Relaxed structures from a DFT study of SiMe2(NMe2)2 adsorbed on hydroxylated wurtzite ZnO(0001), with 5.6 bridging OH per nm²

They can include metastable forms and reference structures, such as a clean host or a free molecule. Learned potentials proposed many of the starting structures, and made any amorphous part.

A slab (C6H30N2O54SiZn48), relaxed in r2SCAN+rVV10 with the first 54 atoms held:
141
Lattice="11.174 0 0 -5.587 9.677 0 0 0 33" pbc="T T F"
H 0.863 1.576 5
H 6.45 1.576 5
H 0.863 4.802 5
H 6.45 4.801 5
H 0.863 8.027 5
H 6.45 8.027 5
O 0.86 1.577 5.964
O 6.447 1.577 5.964
O 3.672 3.197 5.997
O 9.259 3.197 5.997
O 0.86 4.803 5.964
O 6.447 4.803 5.964
O -1.915 6.423 5.997
O 3.672 6.423 5.997
O 0.86 8.028 5.964
O 6.447 8.029 5.964
O -1.915 9.648 5.997
O 3.672 9.649 5.997
Zn 4.475 1.585 6.592
Zn 10.062 1.585 6.592
Zn 1.898 3.19 6.626
Zn 7.486 3.19 6.626
Zn -1.112 4.81 6.592
Zn 4.475 4.81 6.592
Zn -3.688 6.416 6.626
Zn 1.899 6.416 6.626
Zn -1.112 8.036 6.592
Zn 4.475 8.036 6.592
Zn -3.688 9.642 6.626
Zn 1.898 9.642 6.626
O 4.606 1.587 8.586
O 10.193 1.587 8.586
O 1.752 3.179 8.559
O 7.339 3.179 8.559
O -0.981 4.812 8.586
O 4.606 4.812 8.586
O 1.752 6.405 8.559
O 7.339 6.405 8.559
O -0.981 8.038 8.586
O 4.606 8.038 8.586
O -3.836 9.63 8.559
O 1.752 9.63 8.559
Zn 3.638 3.2 9.166
Zn 9.225 3.2 9.166
Zn -1.949 6.425 9.166
Zn 3.638 6.425 9.166
Zn -1.949 9.651 9.166
Zn 3.638 9.651 9.166
Zn 0.864 1.565 9.272
Zn 6.451 1.565 9.272
Zn 0.864 4.791 9.272
Zn 6.451 4.79 9.272
Zn 0.864 8.016 9.272
Zn 6.451 8.016 9.272
O 9.212 3.254 11.127
O 3.656 6.38 11.115
O -1.996 6.458 11.127
O 3.575 9.672 11.127
O 0.878 1.588 11.215
O 3.602 3.148 11.174
O 0.852 4.775 11.219
O 6.457 4.784 11.231
O 0.925 8.004 11.213
O 6.457 8.035 11.202
O -1.974 9.672 11.153
O 6.423 1.547 11.262
Zn 10.146 1.61 11.666
Zn 4.545 8.043 11.659
Zn -0.994 8.052 11.68
Zn 4.551 4.758 11.764
Zn -1.032 4.874 11.779
Zn 4.539 1.568 11.893
Zn 7.396 3.159 11.851
Zn 1.831 6.361 11.851
Zn 7.357 6.425 11.886
Zn -3.812 9.644 11.89
Zn 1.779 3.192 11.972
Zn 1.779 9.621 11.95
O 10.084 1.667 13.59
O -0.874 8.107 13.597
O 4.5 8.082 13.574
O 4.572 4.698 13.721
O -1.112 5.039 13.724
O 7.46 3.131 13.838
O 1.956 6.271 13.786
O 4.541 1.511 13.923
O 1.734 3.184 13.948
O 7.29 6.431 13.868
O -3.868 9.629 13.859
O 1.793 9.59 13.985
Zn 9.318 0.026 14.295
Zn -1.816 3.316 14.317
Zn 6.441 4.731 14.33
Zn 3.809 6.409 14.327
Zn -1.98 6.659 14.379
Zn 0.897 7.837 14.4
Zn -1.991 9.505 14.383
Zn 0.67 1.572 14.475
Zn 6.42 1.594 14.518
Zn 3.626 3.184 14.53
Zn 6.239 8.041 14.521
Zn 0.689 4.885 14.642
O 10.846 0.108 15.693
O -0.354 3.362 15.735
O 0.496 6.576 15.883
O 5.127 6.756 15.861
O -2.166 8.062 15.857
O 5.936 4.166 16.199
H 8.629 1.573 16.384
H 1.743 2.16 16.414
H 5.643 5.068 16.441
H -0.284 6.805 16.402
H 4.777 7.386 16.5
H -2.922 8.048 16.454
H 1.591 9.426 16.459
H 10.719 0.325 16.621
H 3.096 1.01 16.619
N 6.521 1.744 16.621
N 3.622 3.07 16.636
H 8.029 3.225 16.673
H -0.556 3.538 16.658
H 1.983 4.423 16.685
H 3.574 5.191 16.831
H -0.145 9.585 16.761
C 2.686 1.972 16.937
C 7.898 2.177 16.937
C 6.423 0.319 17.01
C 2.983 4.32 17.115
Si 5.316 2.945 17.444
H 2.451 1.902 18.003
H 8.118 2.053 18.007
H 6.603 0.163 18.076
H 2.867 4.316 18.207
H 5.529 5.263 18.492
H 4.386 0.719 18.604
C 4.778 1.708 18.847
C 5.833 4.247 18.754
H 6.928 4.273 18.797
H 5.642 1.561 19.506
H 4.029 2.214 19.466
H 5.473 4.029 19.759

A slab (C6H30N2O54SiZn48), relaxed in r2SCAN+rVV10 with the first 54 atoms held:
141
Lattice="11.174 0 0 -5.587 9.677 0 0 0 33" pbc="T T F"
H 0.863 1.576 5
H 6.45 1.576 5
H 0.863 4.802 5
H 6.45 4.801 5
H 0.863 8.027 5
H 6.45 8.027 5
O 0.86 1.577 5.964
O 6.447 1.577 5.964
O 3.672 3.197 5.997
O 9.259 3.197 5.997
O 0.86 4.803 5.964
O 6.447 4.803 5.964
O -1.915 6.423 5.997
O 3.672 6.423 5.997
O 0.86 8.028 5.964
O 6.447 8.029 5.964
O -1.915 9.648 5.997
O 3.672 9.649 5.997
Zn 4.475 1.585 6.592
Zn 10.062 1.585 6.592
Zn 1.898 3.19 6.626
Zn 7.486 3.19 6.626
Zn -1.112 4.81 6.592
Zn 4.475 4.81 6.592
Zn -3.688 6.416 6.626
Zn 1.899 6.416 6.626
Zn -1.112 8.036 6.592
Zn 4.475 8.036 6.592
Zn -3.688 9.642 6.626
Zn 1.898 9.642 6.626
O 4.606 1.587 8.586
O 10.193 1.587 8.586
O 1.752 3.179 8.559
O 7.339 3.179 8.559
O -0.981 4.812 8.586
O 4.606 4.812 8.586
O 1.752 6.405 8.559
O 7.339 6.405 8.559
O -0.981 8.038 8.586
O 4.606 8.038 8.586
O -3.836 9.63 8.559
O 1.752 9.63 8.559
Zn 3.638 3.2 9.166
Zn 9.225 3.2 9.166
Zn -1.949 6.425 9.166
Zn 3.638 6.425 9.166
Zn -1.949 9.651 9.166
Zn 3.638 9.651 9.166
Zn 0.864 1.565 9.272
Zn 6.451 1.565 9.272
Zn 0.864 4.791 9.272
Zn 6.451 4.79 9.272
Zn 0.864 8.016 9.272
Zn 6.451 8.016 9.272
O 9.187 0.016 11.12
O -1.991 6.359 11.113
O 0.91 1.573 11.249
O 6.436 1.616 11.19
O 3.636 3.184 11.16
O 9.243 3.19 11.15
O 0.916 4.802 11.243
O 6.43 4.775 11.181
O 3.611 6.454 11.169
O 0.831 7.973 11.21
O 6.418 8.078 11.225
O -1.973 9.622 11.165
Zn -1.07 7.971 11.74
Zn 4.572 1.559 11.794
Zn 10.181 1.579 11.777
Zn -0.987 4.803 11.773
Zn 4.564 4.821 11.769
Zn 7.332 6.404 11.774
Zn 4.519 8.094 11.77
Zn 1.739 9.643 11.757
Zn 1.826 3.19 11.927
Zn 7.392 3.204 11.876
Zn 1.797 6.424 11.96
Zn -3.779 9.633 11.959
O 10.253 1.545 13.746
O -0.903 4.803 13.733
O 4.573 4.875 13.71
O 7.215 6.417 13.683
O -1.171 7.787 13.675
O 4.428 8.266 13.736
O 1.597 9.622 13.659
O 4.597 1.495 13.751
O 7.465 3.245 13.81
O 1.904 3.189 13.946
O 1.808 6.485 13.994
O -3.766 9.578 14.002
Zn 3.853 3.192 14.337
Zn 9.332 3.172 14.314
Zn -2.127 6.23 14.343
Zn 3.777 6.516 14.35
Zn 6.284 7.971 14.342
Zn 8.993 0.145 14.37
Zn 0.666 8.082 14.377
Zn -1.786 9.515 14.403
Zn 0.871 1.593 14.513
Zn 0.873 4.792 14.543
Zn 6.486 1.66 14.566
Zn 6.443 4.811 14.686
O 5.416 3.221 15.711
O 5.364 6.686 15.726
O -0.427 8.991 15.835
O 7.964 1.021 15.87
O -2.94 5.248 15.922
O -1.059 3.258 16.203
H 2.417 0.231 16.395
H 8.402 1.734 16.352
H -1.698 3.962 16.446
H 2.626 6.083 16.393
H 0.055 9.626 16.377
N 0.861 1.628 16.622
H 2.974 1.903 16.607
H 3.071 4.375 16.584
N 0.985 4.801 16.639
H -3.297 5.843 16.59
H 5.805 9.284 16.56
H 5.406 3.207 16.672
H 0.504 6.876 16.674
H 5.195 6.888 16.651
H 10.093 0.783 16.829
C 2.231 1.168 16.929
C 2.386 5.154 16.924
H -0.885 5.801 16.852
C -0.047 0.546 17.064
C 0.162 5.939 17.12
Si 0.325 3.236 17.45
H 2.381 0.969 17.992
H 2.567 5.334 17.987
H 0.042 0.369 18.145
H 0.238 6.048 18.21
H -1.805 4.103 18.532
H 2.737 3.114 18.612
H 9.543 2.381 18.735
C -1.072 3.322 18.758
C 1.675 3.174 18.854
H 1.443 2.323 19.505
H 1.535 4.061 19.48
H -0.719 3.471 19.778

A slab (C6H30N2O54SiZn48), relaxed in r2SCAN+rVV10 with the first 54 atoms held:
141
Lattice="11.174 0 0 -5.587 9.677 0 0 0 33" pbc="T T F"
H 0.863 1.576 5
H 6.45 1.576 5
H 0.863 4.802 5
H 6.45 4.801 5
H 0.863 8.027 5
H 6.45 8.027 5
O 0.86 1.577 5.964
O 6.447 1.577 5.964
O 3.672 3.197 5.997
O 9.259 3.197 5.997
O 0.86 4.803 5.964
O 6.447 4.803 5.964
O -1.915 6.423 5.997
O 3.672 6.423 5.997
O 0.86 8.028 5.964
O 6.447 8.029 5.964
O -1.915 9.648 5.997
O 3.672 9.649 5.997
Zn 4.475 1.585 6.592
Zn 10.062 1.585 6.592
Zn 1.898 3.19 6.626
Zn 7.486 3.19 6.626
Zn -1.112 4.81 6.592
Zn 4.475 4.81 6.592
Zn -3.688 6.416 6.626
Zn 1.899 6.416 6.626
Zn -1.112 8.036 6.592
Zn 4.475 8.036 6.592
Zn -3.688 9.642 6.626
Zn 1.898 9.642 6.626
O 4.606 1.587 8.586
O 10.193 1.587 8.586
O 1.752 3.179 8.559
O 7.339 3.179 8.559
O -0.981 4.812 8.586
O 4.606 4.812 8.586
O 1.752 6.405 8.559
O 7.339 6.405 8.559
O -0.981 8.038 8.586
O 4.606 8.038 8.586
O -3.836 9.63 8.559
O 1.752 9.63 8.559
Zn 3.638 3.2 9.166
Zn 9.225 3.2 9.166
Zn -1.949 6.425 9.166
Zn 3.638 6.425 9.166
Zn -1.949 9.651 9.166
Zn 3.638 9.651 9.166
Zn 0.864 1.565 9.272
Zn 6.451 1.565 9.272
Zn 0.864 4.791 9.272
Zn 6.451 4.79 9.272
Zn 0.864 8.016 9.272
Zn 6.451 8.016 9.272
O 3.578 3.189 11.125
O 9.169 3.197 11.129
O -2.002 6.419 11.128
O 3.581 6.413 11.127
O -2.003 9.642 11.126
O 3.581 9.65 11.125
O 0.887 1.579 11.23
O 6.477 1.582 11.231
O 0.889 4.804 11.233
O 6.477 4.807 11.229
O 0.892 8.03 11.232
O 6.476 8.031 11.227
Zn 4.558 1.579 11.672
Zn 10.145 1.584 11.678
Zn -1.028 4.807 11.68
Zn 4.559 4.8 11.669
Zn -1.027 8.032 11.677
Zn 4.556 8.033 11.66
Zn 1.78 3.19 11.962
Zn 7.368 3.196 11.962
Zn 1.781 6.417 11.963
Zn 7.369 6.421 11.958
Zn -3.806 9.644 11.956
Zn 1.782 9.645 11.96
O 4.538 1.569 13.596
O 10.124 1.585 13.604
O -1.046 4.804 13.609
O 4.539 4.776 13.594
O -1.042 8.027 13.604
O 4.524 8.027 13.58
O 1.797 3.194 13.974
O 7.384 3.209 13.975
O 1.803 6.422 13.977
O 7.391 6.434 13.963
O -3.785 9.654 13.961
O 1.8 9.655 13.969
Zn 3.713 3.174 14.307
Zn 9.303 3.193 14.311
Zn -1.868 6.419 14.307
Zn 3.731 6.402 14.281
Zn -1.874 9.638 14.308
Zn 3.724 9.644 14.302
Zn 0.675 1.575 14.58
Zn 6.264 1.587 14.561
Zn 0.681 4.806 14.57
Zn 6.263 4.822 14.572
Zn 0.681 8.042 14.569
Zn 6.25 8.041 14.563
O -0.307 3.184 15.711
O 5.268 3.163 15.711
O -0.304 6.413 15.714
O 5.281 6.397 15.666
O -0.331 9.64 15.701
O 5.28 9.622 15.679
H 2.793 8.311 16.403
H 5.016 6.371 16.599
H 5.134 9.425 16.616
H -0.449 3.149 16.66
H 5.145 3.076 16.66
H -0.471 6.38 16.66
H -0.46 9.622 16.653
H 2.358 6.049 16.915
H 3.402 4.634 17.048
H 8.036 0.007 17.445
C 2.48 8.591 17.415
C 2.926 5.441 17.62
H 1.46 8.228 17.562
H -4.045 8.763 17.712
H 6.426 7.16 17.893
H 2.215 4.981 18.325
N 3.941 6.233 18.305
C -4.664 8.136 18.367
H 0.342 1.035 18.477
N 5.203 8.741 18.544
H 5.287 4.662 18.698
Si 3.681 7.91 18.664
C 10.881 0.401 19.107
H 9.895 0.87 19.154
C 4.709 5.423 19.237
H -4.128 8.021 19.323
H 5.415 6.038 19.797
H 4.063 4.904 19.961
H 0.13 0.403 20.123
C 2.98 8.137 20.389
H 2.021 7.621 20.482
H 2.808 9.188 20.633
H 3.651 7.731 21.149

A slab (C6H30N2O54SiZn48), relaxed in r2SCAN+rVV10 with the first 54 atoms held:
141
Lattice="11.174 0 0 -5.587 9.677 0 0 0 33" pbc="T T F"
H 0.863 1.576 5
H 6.45 1.576 5
H 0.863 4.802 5
H 6.45 4.801 5
H 0.863 8.027 5
H 6.45 8.027 5
O 0.86 1.577 5.964
O 6.447 1.577 5.964
O 3.672 3.197 5.997
O 9.259 3.197 5.997
O 0.86 4.803 5.964
O 6.447 4.803 5.964
O -1.915 6.423 5.997
O 3.672 6.423 5.997
O 0.86 8.028 5.964
O 6.447 8.029 5.964
O -1.915 9.648 5.997
O 3.672 9.649 5.997
Zn 4.475 1.585 6.592
Zn 10.062 1.585 6.592
Zn 1.898 3.19 6.626
Zn 7.486 3.19 6.626
Zn -1.112 4.81 6.592
Zn 4.475 4.81 6.592
Zn -3.688 6.416 6.626
Zn 1.899 6.416 6.626
Zn -1.112 8.036 6.592
Zn 4.475 8.036 6.592
Zn -3.688 9.642 6.626
Zn 1.898 9.642 6.626
O 4.606 1.587 8.586
O 10.193 1.587 8.586
O 1.752 3.179 8.559
O 7.339 3.179 8.559
O -0.981 4.812 8.586
O 4.606 4.812 8.586
O 1.752 6.405 8.559
O 7.339 6.405 8.559
O -0.981 8.038 8.586
O 4.606 8.038 8.586
O -3.836 9.63 8.559
O 1.752 9.63 8.559
Zn 3.638 3.2 9.166
Zn 9.225 3.2 9.166
Zn -1.949 6.425 9.166
Zn 3.638 6.425 9.166
Zn -1.949 9.651 9.166
Zn 3.638 9.651 9.166
Zn 0.864 1.565 9.272
Zn 6.451 1.565 9.272
Zn 0.864 4.791 9.272
Zn 6.451 4.79 9.272
Zn 0.864 8.016 9.272
Zn 6.451 8.016 9.272
O 9.209 3.247 11.121
O 3.655 6.374 11.133
O -1.972 6.462 11.107
O -1.999 9.671 11.145
O 3.592 9.651 11.12
O 0.872 1.595 11.2
O 3.601 3.183 11.174
O 0.858 4.787 11.216
O 6.459 4.803 11.237
O 0.91 7.979 11.223
O 6.461 8.04 11.205
O 6.421 1.539 11.295
Zn 10.149 1.602 11.668
Zn 4.559 8.028 11.685
Zn -1.017 8.057 11.71
Zn 7.401 3.185 11.826
Zn 4.563 4.768 11.82
Zn -1.028 4.875 11.775
Zn 4.486 1.577 11.851
Zn 1.837 6.346 11.892
Zn 7.404 6.443 11.878
Zn 1.806 9.578 11.897
Zn -3.834 9.663 11.908
Zn 1.764 3.191 11.964
O 10.034 1.641 13.572
O 4.524 8.07 13.606
O -0.923 8.173 13.618
O -1.134 5.012 13.696
O 4.636 4.715 13.796
O 7.398 6.473 13.836
O 1.648 0.022 13.868
O 4.491 1.544 13.883
O 7.409 3.125 13.851
O 1.684 3.186 13.911
O 1.954 6.28 13.855
O 1.802 9.545 13.973
Zn 6.385 1.507 14.112
Zn 9.329 0.008 14.349
Zn -1.841 3.3 14.293
Zn 6.519 4.804 14.304
Zn 3.832 6.412 14.371
Zn 0.843 7.825 14.353
Zn 6.325 8.031 14.449
Zn -2.058 9.565 14.429
Zn 0.597 1.612 14.568
Zn 3.569 3.215 14.609
Zn 0.663 4.797 14.622
Zn -1.873 6.665 14.56
O -0.401 3.272 15.708
O 0.024 6.514 15.681
O 10.71 0.17 15.809
O 5.226 6.859 15.896
O -2.345 8.217 15.875
H 7.542 1.75 16.297
O 6.721 4.935 16.344
H 5.764 2.144 16.359
H 6.068 5.742 16.408
N 3.541 3.242 16.547
H 4.933 7.571 16.477
H -3.092 8.323 16.471
H 10.493 0.651 16.613
H -0.813 3.464 16.562
H -0.087 6.691 16.619
H 3.192 5.308 16.71
H 3.628 1.151 16.784
H 1.982 1.805 16.94
C 6.709 2.1 16.917
H 1.712 4.325 16.885
C 3.058 2.018 17.14
C 2.805 4.356 17.093
Si 7.006 3.834 17.541
H -2.333 6.028 17.566
H 6.561 1.374 17.721
N 8.71 3.957 17.916
H 3.155 2.033 18.242
H 2.884 4.402 18.196
H -0.861 5.281 18.207
C -1.957 5.279 18.265
H 8.896 1.946 18.508
H -0.819 2.921 18.73
C 9.26 2.934 18.796
H 4.9 4 18.77
C 5.94 4.227 19.009
H 6.007 5.282 19.286
H -2.23 5.581 19.289
H 9.001 3.096 19.855
H 6.231 3.633 19.879

A slab (H12O54Zn48), relaxed in r2SCAN+rVV10 with the first 54 atoms held:
114
Lattice="11.174 0 0 -5.587 9.677 0 0 0 29" pbc="T T F"
H 0.863 1.576 5
H 6.45 1.576 5
H 0.863 4.802 5
H 6.45 4.801 5
H 0.863 8.027 5
H 6.45 8.027 5
O 0.86 1.577 5.964
O 6.447 1.577 5.964
O 3.672 3.197 5.997
O 9.259 3.197 5.997
O 0.86 4.803 5.964
O 6.447 4.803 5.964
O -1.915 6.423 5.997
O 3.672 6.423 5.997
O 0.86 8.028 5.964
O 6.447 8.029 5.964
O -1.915 9.648 5.997
O 3.672 9.649 5.997
Zn 4.475 1.585 6.592
Zn 10.062 1.585 6.592
Zn 1.898 3.19 6.626
Zn 7.486 3.19 6.626
Zn -1.112 4.81 6.592
Zn 4.475 4.81 6.592
Zn -3.688 6.416 6.626
Zn 1.899 6.416 6.626
Zn -1.112 8.036 6.592
Zn 4.475 8.036 6.592
Zn -3.688 9.642 6.626
Zn 1.898 9.642 6.626
O 4.606 1.587 8.586
O 10.193 1.587 8.586
O 1.752 3.179 8.559
O 7.339 3.179 8.559
O -0.981 4.812 8.586
O 4.606 4.812 8.586
O 1.752 6.405 8.559
O 7.339 6.405 8.559
O -0.981 8.038 8.586
O 4.606 8.038 8.586
O -3.836 9.63 8.559
O 1.752 9.63 8.559
Zn 3.638 3.2 9.166
Zn 9.225 3.2 9.166
Zn -1.949 6.425 9.166
Zn 3.638 6.425 9.166
Zn -1.949 9.651 9.166
Zn 3.638 9.651 9.166
Zn 0.864 1.565 9.272
Zn 6.451 1.565 9.272
Zn 0.864 4.791 9.272
Zn 6.451 4.79 9.272
Zn 0.864 8.016 9.272
Zn 6.451 8.016 9.272
O 9.206 3.244 11.143
O -1.988 6.434 11.129
O 3.644 6.392 11.109
O -2.001 9.625 11.128
O 3.569 9.665 11.143
O 0.87 1.601 11.221
O 3.587 3.14 11.15
O 0.856 4.771 11.226
O 6.471 4.799 11.209
O 0.927 8.031 11.217
O 6.445 8.041 11.207
O 6.452 1.578 11.271
Zn 10.139 1.602 11.694
Zn 4.564 4.759 11.684
Zn -0.995 8.032 11.684
Zn 4.542 8.041 11.689
Zn 4.533 1.532 11.775
Zn -1.027 4.858 11.804
Zn 1.817 6.373 11.843
Zn 7.396 3.213 11.907
Zn 7.36 6.43 11.891
Zn -3.827 9.655 11.902
Zn 1.779 3.192 11.99
Zn 1.776 9.639 11.98
O 10.073 1.63 13.625
O 4.573 4.668 13.61
O -0.864 8.048 13.596
O 4.477 8.037 13.616
O 4.503 1.385 13.747
O -1.07 4.988 13.761
O 1.937 6.29 13.777
O 7.433 3.256 13.914
O 7.312 6.454 13.851
O -3.886 9.668 13.865
O 1.807 3.183 13.994
O 1.755 9.655 14.068
Zn -1.829 3.288 14.341
Zn 3.79 6.334 14.271
Zn 3.715 9.67 14.34
Zn 6.334 1.681 14.409
Zn 3.72 3.089 14.357
Zn -1.971 6.612 14.377
Zn 0.89 7.847 14.436
Zn -2.008 9.444 14.366
Zn 6.309 4.833 14.517
Zn 6.247 8.052 14.516
Zn 0.66 1.597 14.56
Zn 0.732 4.868 14.674
O 5.35 3.026 15.695
O -0.294 3.232 15.719
O 5.322 6.35 15.666
O 5.288 9.656 15.697
O -2.16 8.039 15.847
O 0.535 6.536 15.9
H -0.237 6.734 16.442
H -2.911 8.052 16.447
H 5.269 2.911 16.645
H 5.127 6.286 16.605
H 5.149 9.657 16.648
H -0.415 3.255 16.671
